Calculated properties

[PET-OMAD-S (machine-learned potential)] YZn2Al3 (P6/mmm) (remark: without LO-TO splitting): maximum zone-center phonon frequency (no LO-TO splitting) = 405 cm^-1
[MACE-MPA-0 (machine-learned potential)] SnCr2MnO6 (R3, no. 146) (remark: without LO-TO splitting): maximum zone-center phonon frequency (no LO-TO splitting) = 634 cm^-1
[SevenNet-0 (machine-learned potential)] PbCoIrMn (F-43m, no. 216), under an applied pressure of 12 GPa (remark: without LO-TO splitting): maximum zone-center phonon frequency (no LO-TO splitting) = 190 cm^-1
[HSE06] Al4Mo (I4/m, no. 87) (remark: without LO-TO splitting): maximum zone-center phonon frequency (no LO-TO splitting) = 388 cm^-1
[rev-vdW-DF2] BiCaS2Br (C2/m, no. 12) (remark: without LO-TO splitting): maximum zone-center phonon frequency (no LO-TO splitting) = 293 cm^-1
[HSE06] InAl3P3Bi (P3m1), at 1.5 GPa (remark: without LO-TO splitting): maximum zone-center phonon frequency (no LO-TO splitting) = 461 cm^-1
[PBEsol] Ga4CuPt (P4/mmm, no. 123) (remark: without LO-TO splitting): maximum zone-center phonon frequency (no LO-TO splitting) = 215 cm^-1
[PET-MAD-S 1.6 (machine-learned potential)] HfFeIrIn (F-43m), +2.4% biaxial strain in the (110) plane, other dimensions held (remark: without LO-TO splitting): maximum zone-center phonon frequency (no LO-TO splitting) = 204 cm^-1
[r2SCAN] Au2RhSc (P4/mmm, no. 123), uniaxial strain ∥ [110]: -3% (remark: without LO-TO splitting): maximum zone-center phonon frequency (no LO-TO splitting) = 224 cm^-1
[MACE-MPA-0 (machine-learned potential)] Co3TiB (Pm-3m, no. 221) (remark: without LO-TO splitting): maximum zone-center phonon frequency (no LO-TO splitting) = 706 cm^-1
[PBEsol] BaIrGeO6 (P312) (remark: not the ground state; doubtful; without LO-TO splitting): maximum zone-center phonon frequency (no LO-TO splitting) = 694 cm^-1
[PBEsol] Hf3GeO8 (P-43m) (remark: without LO-TO splitting): maximum zone-center phonon frequency (no LO-TO splitting) = 734 cm^-1
[PBEsol] Sn2ReTiS8 (C2/m, no. 12) (remark: without LO-TO splitting): maximum zone-center phonon frequency (no LO-TO splitting) = 363 cm^-1
[PBEsol+D3] Ag3TeF (R3) (remark: doubtful: it relaxed to a cell whose proportions differ from the given one's by over 8%; without LO-TO splitting): maximum zone-center phonon frequency (no LO-TO splitting) = 289 cm^-1
[GFN1-xTB (tight binding)] SnGe (P3m1, no. 156), under an applied pressure of 4.5 GPa (remark: without LO-TO splitting): maximum zone-center phonon frequency (no LO-TO splitting) = 265 cm^-1
[CHGNet 0.3.0 (machine-learned potential)] MgZnPbSnS4 (P2/m), +2.4% uniaxial strain along [010], other dimensions held (remark: without LO-TO splitting): maximum zone-center phonon frequency (no LO-TO splitting) = 271 cm^-1